Computed values

Crystal & Method & Remark & 0 K thermochemical limit for the reaction [eV] \\
\hline
the gas-phase dissociative electron attachment e⁻ + Si(OH)3(OEt) → Si(OH)3⁻ + OEt & B2GP-PLYP-D3(BJ)//ωB97X-D3(BJ) & not checked against measurements; a structure keeps a stray imaginary mode & 4.04 \\
electron-impact dissociative attachment of GaFI gas forming GaI and F⁻ & ωB97M-V//ωB97X-D3(BJ) & not checked against measurements & -0.11 \\
gas-phase dissociative ionization e⁻ + Si(OMe)2(OiPr) → Si(OMe)(OiPr)⁺ + OCH3 + 2 e⁻ & B2GP-PLYP-D3(BJ)//ωB97X-D3(BJ) & not checked against measurements & 11.08 \\
gas-phase dissociative electron attachment e⁻ + ZrF4(NMe3) → ZrF3(NMe3)⁻ + F & r2SCAN-D4//ωB97X-D3(BJ) & not checked against measurements & 6.55 \\